Simulation summary

| crystal | space group | case | functional | remark | result |
|---|---|---|---|---|---|
| gallium bismide | P4/nmm, #129 | - | PBE | - | density of states within about 0.2 eV of the Fermi energy 0.322 states/eV per atom; mean Fermi speed 6.406 10⁵ m/s |
| rhombohedral elemental bismuth | - | (11$\bar{2}$0) surface plane, 4.6 Å film | PBEsol | - | density of states within about 0.2 eV of the Fermi energy 0.298 states/eV per atom |
| nickel monohydride | - | slab cut parallel to the (001) plane, about 9 Å thick, with Co for the outermost Ni | PBE | - | density of states within about 0.2 eV of the Fermi energy 0.775 states/eV per atom; degree of spin polarisation around E$_{F}$ -63.10 %; maximum local spin moment 1.420 Bohr magnetons |
| hcp metallic silver | P6$_{3}$/mmc, #194 | (0001) surface plane, 12.1 Å film | PBE | - | density of states within about 0.2 eV of the Fermi energy 0.297 states/eV per atom |
| CrB-type calcium monosilicide | - | (001) surface plane, 3.9 Å film | PW91 | - | density of states within about 0.2 eV of the Fermi energy 1.245 states/eV per atom |
| Au$_{5}$CuSn$_{6}$ | P$\bar{3}$m1, #164 | (10$\bar{1}$0) surface plane, 11.2 Å film | PBE+D3(BJ) | - | density of states within about 0.2 eV of the Fermi energy 0.490 states/eV per atom |
| CSi$_{3}$ | P3m1, #156 | - | PBE | - | density of states within about 0.2 eV of the Fermi energy 0.216 states/eV per atom; mean Fermi speed 4.898 10⁵ m/s |
| PtNiGeSi | Pmn2$_{1}$, #31 | - | RPBE | - | density of states within about 0.2 eV of the Fermi energy 0.267 states/eV per atom |
| CrSi2-type niobium digermanide | - | - | PBE+rVV10L | - | density of states within about 0.2 eV of the Fermi energy 0.449 states/eV per atom |
| bcc gold | - | (111) surface plane, 12.4 Å film | LDA | - | density of states within about 0.2 eV of the Fermi energy 0.258 states/eV per atom |
| W$_{2}$MoSi$_{6}$ | C2/m, #12 | (100) surface plane, 17.8 Å film | PBE | - | density of states within about 0.2 eV of the Fermi energy 0.254 states/eV per atom |
| CuAl2-type AgIn$_{2}$ | - | (101) surface plane, 11.1 Å film | r²SCAN | doubtful | density of states within about 0.2 eV of the Fermi energy 0.368 states/eV per atom |
| Y$_{2}$Al$_{3}$SnSi | Cm, #8 | (010) surface plane, 6.2 Å film | r²SCAN | - | density of states within about 0.2 eV of the Fermi energy 0.538 states/eV per atom |
| Mg$_{3}$RuC$_{4}$ | Immm, #71 | - | PW91 | - | density of states within about 0.2 eV of the Fermi energy 0.382 states/eV per atom |
| stumpflite (PtSb) | - | (10$\bar{1}$0) surface plane, 7.3 Å film | PBE | - | density of states within about 0.2 eV of the Fermi energy 0.674 states/eV per atom |
| Ir$_{3}$Pt | P6$_{3}$/mmc, #194 | - | rVV10 | - | density of states within about 0.2 eV of the Fermi energy 1.537 states/eV per atom |